4H-SiC in P63mc, interstitial O, 4H polytype, charge -1, spin 1/2, about Cs symmetry, nucleus: C with 4 Si at 1.82 to 1.88 Å, 1.88 Å from the atom with the most spin by hybrid DFT (HSE06) (remark: this charge is never the stable one; probably depends on the cell's size; rough, as it's sensitive to the k-mesh) -> A_iso(¹³C) 27.2 MHz, ¹³C anisotropic hyperfine parameter b (A∥ = a + 2b) 1.89 MHz